First-principles data

r²SCAN+U predicts that monoclinic Mn$_{2}$P$_{4}$O$_{13}$ (space group P2$_{1}$/c, No. 14) has an electron density-of-states effective mass of 12 mₑ, a CB effective density of states at room temperature of 1e+21 per cm³, a separation between the lowest conduction band and the next one of the same spin of 0.00 eV, a hole DOS mass m$_{dh}$ of 15 mₑ, a valence band effective density of states N$_{v}$ at room temperature of 1.5e+21 per cm³ and a separation of the two highest valence bands in the VBM spin channel of 0.00 eV.

DFT (r2SCAN) gives monoclinic Sr$_{7}$W$_{4}$O$_{19}$ (strontium tungsten oxide) (space group C2/m, No. 12) a mean atoms-in-molecules (AIM) charge on Sr of 1.65 e, a mean atoms-in-molecules (AIM) charge on W of 3.09 e and a mean atoms-in-molecules (AIM) charge on O of -1.26 e.

r²SCAN+SOC gives monoclinic CuSnAsSe$_{3}$ (space group P2$_{1}$/m, No. 11) a SOC-induced valence-band spin splitting of 0.00 meV, a valence-band spin-splitting coefficient α of 0.00 eV Å, a conduction-electron spin splitting of 0.00 meV and a CB spin-splitting coefficient α of 0.00 eV Å.

DFT (r2SCAN) gives the 119Sn Mössbauer spectrum of Nd2Sn2O7 (space group Fd-3m) a δ(Sn) relative to CaSnO$_{3}$ or SnO$_{2}$ of 0.12 mm/s, a nuclear quadrupole splitting of Sn of -0.57 mm/s, a V$_{zz}$(Sn) of 6.83 ×10²¹ V/m² and an EFG asymmetry parameter η at the Sn site of 0.00.

DFT (r2SCAN) gives LaScZn17 (space group R3m) a G-modulus of 59.3 GPa, an elastic modulus of 147 GPa, a Poisson coefficient of 0.24, a mass per unit volume of 7.26 g/cm³, a hydrostatic bulk modulus of 92.5 GPa and an A$_{U}$ of 0.03.

DFT (r2SCAN) gives tetragonal La$_{12}$InSn$_{3}$ intermetallic (space group P4/mmm, No. 123) an average Bader volume of La of 29.2 Å^3, an average Bader volume of In of 41.2 Å^3 and an average Bader volume of Sn of 41.9 Å^3.

r²SCAN+rVV10 gives SrLa2InO (space group P4/mmm) a 400–700 nm absorption cross section per volume of a sphere in water in the small-particle limit of 25 μm²/μm³ and a 700–1350 nm absorption cross section per volume of a sphere in water in the small-particle limit of 5.1 μm²/μm³.

DFT (r2SCAN) gives cubic Sr$_{2}$ErReO$_{6}$ (strontium erbium rhenium oxide) (space group Fm-3m, No. 225) a mean atoms-in-molecules (AIM) charge on Sr of 1.64 e, a mean atoms-in-molecules (AIM) charge on Er of 2.13 e, a mean atoms-in-molecules (AIM) charge on Re of 2.60 e and a mean atoms-in-molecules (AIM) charge on O of -1.34 e.

hybrid DFT (HSE06) gives orthorhombic LiB(OH)$_{4}$ (space group Pbca, No. 61) a calculated lowest direct bandgap of 7.56 eV and a calculated SOC-corrected band gap of 7.56 eV.

DFT (r2SCAN) gives monoclinic NbP$_{3}$O$_{9}$ (space group Cc, No. 9) a bulk modulus K of 44 GPa.

DFT (r2SCAN) predicts that tetragonal Mo$_{2}$Co intermetallic (space group I4/mcm, No. 140) has a magnetic moment per atom of 0.00 μB/atom.

DFT (r2SCAN) gives Ca3ZnAl3Ge2 (space group P-62m) a position of the reflectivity dip of 500 nm and a reflectivity at the dip wavelength of 56 %.

DFT (r2SCAN) gives orthorhombic FrGaO$_{2}$ (francium gallium oxide) (space group Ima2, No. 46) a number of 4s electrons per gallium atom in filled states of 0.5, a centroid of the occupied Ga 4s PDOS (E$_{VBM}$ = 0) of -5.42 eV, a number of 4p electrons per gallium atom in filled states of 0.9, a centroid of the occupied Ga 4p PDOS (E$_{VBM}$ = 0) of -3.25 eV, a number of 2p electrons per oxygen atom in filled states of 5.1 and a centroid of the occupied O 2p PDOS (E$_{VBM}$ = 0) of -1.31 eV.

DFT (r2SCAN) predicts that orthorhombic ZrZn$_{2}$Ga$_{3}$ intermetallic (space group Cmmm, No. 65) has a real permittivity ε′ at 633 nm of 8.3 and an ε″(633 nm) of 37.

DFT (r2SCAN) predicts that YHf2F11 (space group Ibam) has a m$_{h}$* along a of 7.3 mₑ, a m$_{h}$* (∥ b) of 9.3 mₑ and a hole mass parallel to the c-axis of 11 mₑ.

r²SCAN+U predicts that rhombohedral NiFe(BO$_{3}$)$_{2}$ (space group R-3, No. 148) has an interband imaginary permittivity ε″ at 0.5 eV of 8.1, an interband imaginary permittivity ε″ at 0.75 eV of 6.2, an interband imaginary permittivity ε″ at 1 eV of 5.1, an interband imaginary permittivity ε″ at 1.25 eV of 2.8, an interband imaginary permittivity ε″ at 1.5 eV of 2.6 and an interband imaginary permittivity ε″ at 2 eV of 1.6.

DFT (r2SCAN) predicts that tetragonal HfP$_{2}$S$_{8}$ (space group P-4n2, No. 118) has a non-SOC r2SCAN band gap of 1.86 eV.

r²SCAN+rVV10 gives trigonal Ce$_{2}$Si$_{2}$IBr (space group P3m1, No. 156) a shortest Si–Si distance of 2.39 Å, a Ce–Br nearest-neighbor distance of 3.05 Å, a Ce–Si nearest-neighbor distance of 3.07 Å and a Ce–I nearest-neighbor distance of 3.22 Å.

r²SCAN+U gives orthorhombic Cr$_{2}$VO$_{6}$ (chromium vanadium oxide) (space group Pbcn, No. 60) a g(E$_{F}$) of 0.076 per eV per atom.

r²SCAN+U predicts that monoclinic Sr$_{2}$RhPuO$_{6}$ (strontium rhodium plutonium oxide) (space group P2$_{1}$/c, No. 14) has a magnetic moment per atom of 0.30 μB/atom.

DFT (r2SCAN) gives Zn8Si (space group I4/mmm) (remark: elastically unstable) an elastic constant C$_{11}$ of 103 GPa, an elastic constant C$_{12}$ of 112 GPa, an elastic constant C$_{13}$ of 54.8 GPa, an elastic constant C$_{33}$ of 159 GPa, an elastic constant C$_{44}$ of -2.2 GPa and an elastic constant C$_{66}$ of 49.6 GPa.

DFT (r2SCAN) gives orthorhombic Mn$_{3}$Pd$_{3}$Au$_{2}$ intermetallic (space group Cmmm, No. 65) an elastic constant C$_{11}$ of 197 GPa, an elastic constant C$_{12}$ of 127 GPa, an elastic constant C$_{13}$ of 115 GPa, an elastic constant C$_{22}$ of 198 GPa, an elastic constant C$_{23}$ of 114 GPa and an elastic constant C$_{33}$ of 188 GPa.

DFT (r2SCAN) gives monoclinic CaMgZn$_{11}$ intermetallic (space group C2/m, No. 12) a V$_{zz}$(Ca) of 0.67 ×10²¹ V/m², an EFG asymmetry parameter η at the Ca site of 0.34, a magnitude of C$_{Q}$(Ca) of 0.661 MHz, a highest zero-field quadrupole resonance frequency of the Ca nuclei of 0.140 MHz, a V$_{zz}$(Mg) of -0.58 ×10²¹ V/m² and an EFG asymmetry parameter η at the Mg site of 0.58.

r²SCAN+U gives monoclinic Am$_{5}$V$_{2}$O$_{12}$ (americium vanadium oxide) (space group C2/m, No. 12) a resistivity–mean free path product along the worst axis of 171 ×10⁻¹⁶ Ω m² and a spin polarisation of the current of 100 %.